DFT results

Al₂InB₃As₆ in No. 8 by PET-OMat-S (machine-learned potential) => bulk modulus 78 GPa
Ga₅AsSb₄ in No. 8 by PET-OMat-S (machine-learned potential) => bulk modulus 46 GPa
Mg₂Bi₃SbO₁₂ in No. 35 by SevenNet-l3i5 (machine-learned potential) => bulk modulus 121 GPa
CoCu₂ in No. 12 by PET-OMat-S (machine-learned potential) => bulk modulus 156 GPa
MgPb2Br6 in P-31m by PET-MAD-S 1.6+D3(BJ) (machine-learned potential) => bulk modulus 33 GPa
Hf₅GeN₈ in No. 166 by PET-OMat-S+D3(BJ) (machine-learned potential) => bulk modulus 210 GPa
Pt3NiSiGe3 in Pm by PET-OMat-S (machine-learned potential) => bulk modulus 142 GPa
Ag in Fm-3m by PET-OMat-S (machine-learned potential) => bulk modulus 87 GPa [experimental value: bulk modulus = 103.6 GPa (fcc, 298 K)]
Ga₂Al₄P₃Sb₃ in No. 6 by PET-OMat-S (machine-learned potential) => bulk modulus 58 GPa
HfVPd2Ni4Ge4 in I4mm by SevenNet-l3i5 (machine-learned potential) => bulk modulus 163 GPa
Ba₄TeSe₃ in No. 221 by PBEsol => bulk modulus 37 GPa
Ba₃Zr₂Nb₂O₁₂ in No. 166 by SevenNet-l3i5 (machine-learned potential) => bulk modulus 159 GPa
In4Se3S in Pm by MACE-MPA-0+D3(BJ) (machine-learned potential) => bulk modulus 27 GPa
Mg₄AsBr₅ in No. 189 by r²SCAN => bulk modulus 31 GPa
SnSi₃ in No. 42 by r²SCAN => bulk modulus 72 GPa
Ni8Mg3MnSn4 in Pm-3m by SevenNet-0 (machine-learned potential) => bulk modulus 129 GPa
SnSiGeO6 in P1 by rigid-ion Morse (force field) => bulk modulus 14 GPa
Y3TlZnAsP3 in R3m by PET-OMat-S (machine-learned potential) => bulk modulus 40 GPa
Si5C3Ge2 in Cm by PET-MAD-S 1.6 (machine-learned potential) => bulk modulus 140 GPa
PtAg₃Cu₄ in No. 160 by PET-OMat-S (machine-learned potential) => bulk modulus 126 GPa
Ga5As4Sb in R3m by PBE => bulk modulus 56 GPa
TaNb₂W₃C₅ in No. 8 by PET-MAD-S 1.6 (machine-learned potential) => bulk modulus 273 GPa
CsTlClBr in No. 99 by PET-OMAD-S (machine-learned potential) => bulk modulus 12 GPa
SrLi₃ in No. 225 by PET-OMAD-S (machine-learned potential) => bulk modulus 12 GPa
Na₃LiH₄ in No. 221 by PBEsol => bulk modulus 27 GPa
In₃Al₂P₅ in No. 160 by PET-MAD-S 1.6 (machine-learned potential) => bulk modulus 71 GPa
Sb2STe2 in P21/m by PET-MAD-S 1.6 (machine-learned potential) => bulk modulus 20 GPa
BaSrGaVO₆ in No. 216 by PET-MAD-S 1.6 (machine-learned potential) => bulk modulus 173 GPa
TaMoN₂ in No. 164 by PBEsol => bulk modulus 365 GPa
TiSnS₄ in No. 74 by SevenNet-0 (machine-learned potential) => bulk modulus 36 GPa
Sn₂CSi₉ in No. 143 by MACE-MPA-0 (machine-learned potential) => bulk modulus 61 GPa
Ge₃SiO₈ in No. 12 by SevenNet-l3i5+D3(BJ) (machine-learned potential) => bulk modulus 235 GPa